monoclinic CdPbSe2 (C2/m) / r2SCAN meta-GGA / hole eff. mass (directional harmonic avg.): 0.308 m₀